Simulation summary

With PBEsol ΔSCF on r2SCAN+rVV10 geometries, we obtain for a surface Ga atom (bonded to 3 O, and to Cl of the adsorbate; 0.2 Å below the adsorbate-free surface's top heavy atom) beside intact adsorbed HfCl4 on bare (010) face of beta-Ga2O3 (coverage 0.73 per nm²) (remark: its lab check passed, but had no case like this; the surface is metastable, as it has a lower form; its calibration, in a metal, may not carry over; at best metastable, as a reacted form is lower; a bond of the surface opens) a core-level Ga 2p3/2 binding energy (from the vacuum level of the adsorbate-free surface, calibrated to one measured line) of 1123.15 eV.